Computed values

Task: estimate the r²SCAN+rVV10 result for wurtzite-type Al₀.₇₅Sc₀.₂₅N with magnesium substituted on 8.33% and titanium on 8.33% of the cation sites (stress-free, one quasi-random Al28Sc12Ti4Mg4N48 cell, uniform polarization reversal through the layered hexagonal structure).
Answer: average displacement of the anions with respect to the cations 1.024 Å and effective anion charge averaged over the switching path -3.05 e

Q: What does r²SCAN+rVV10 give for polar orthorhombic (Pca21) ZrO₂ with N on 3.12% of the anion sites and Cl on 3.12% of the anion sites (stress-free, Zr32O60N2Cl2 cell, uniform polarization reversal with the polar and spacer layers swapping roles)?
A: The average displacement of the anions with respect to the cations is 0.461 Å and the effective anion charge averaged over the switching path is -1.92 e.

Q: What does r²SCAN+rVV10 give for ZrO₂ (polar orthorhombic, No. 29) doped with Zn and W on 6.25% and 6.25% of the cation sites respectively (stress-free, one quasi-random Zr28Zn2W2O64 cell, uniform polarization reversal through the tetragonal structure)?
A: The average displacement of the anions with respect to the cations is 0.549 Å and the effective anion charge averaged over the switching path is -1.99 e.

Task: estimate the r²SCAN+rVV10 result for polar orthorhombic HfO₂ (No. 29) with 3.12% of the anions replaced by N and 1.56% of the O sites vacant to balance charge ((111) film at 0% biaxial strain, Hf32O61N2 cell, uniform polarization reversal with the polar and spacer layers swapping roles).
Answer: average displacement of the anions with respect to the cations 0.552 Å and effective anion charge averaged over the switching path -1.98 e

Task: estimate the r²SCAN+rVV10 result for polar orthorhombic (Pca21) Hf0.5Zr0.5O2 with Al on 6.25% of the cation sites and Cl on 3.12% of the anion sites (stress-free, one quasi-random Hf15Zr15Al2O62Cl2 cell, uniform polarization reversal with oxygen crossing the cation planes, through Pbcm).
Answer: average displacement of the anions with respect to the cations 0.797 Å and effective anion charge averaged over the switching path -1.96 e

Q: What does r²SCAN+rVV10 give for wurtzite GaN with Sr on 16.7% of the cation sites and Sn on 16.7% of the cation sites (stress-free, one quasi-random Ga32Sr8Sn8N48 cell, uniform polarization reversal through the layered hexagonal structure)?
A: The average displacement of the anions with respect to the cations is 1.298 Å and the effective anion charge averaged over the switching path is -2.99 e.

Task: estimate the r²SCAN+rVV10 result for polar orthorhombic ZrO₂ (space group 29) with cation-site Ga at 6.25% and compensating O vacancies on 1.56% of the O sublattice ((001) film at +3% biaxial strain, one quasi-random Zr30Ga2O63 cell, uniform polarization reversal with oxygen crossing the cation planes, through Pbcm) (remark: the polar phase is strongly distorted).
Answer: average displacement of the anions with respect to the cations 0.829 Å and effective anion charge averaged over the switching path -2.08 e

Q: What does r²SCAN+rVV10 give for polar orthorhombic Hf₀.₅Zr₀.₅O₂ doped with 6.25% La (cation-site basis) with both compensating (1.56%) and uncompensated (3.12%) vacancies on the O sites (stress-free, one quasi-random Hf15Zr15La2O61 cell, uniform polarization reversal with oxygen crossing the cation planes, through Pbcm)?
A: The average displacement of the anions with respect to the cations is 0.668 Å and the effective anion charge averaged over the switching path is -2.10 e.

Task: estimate the r²SCAN+rVV10 result for HfO₂ (polar orthorhombic, No. 29) doped with Y and W on 12.5% and 6.25% of the cation sites respectively (stress-free, one quasi-random Hf26Y4W2O64 cell, uniform polarization reversal with the polar and spacer layers swapping roles).
Answer: average displacement of the anions with respect to the cations 0.530 Å and effective anion charge averaged over the switching path -1.94 e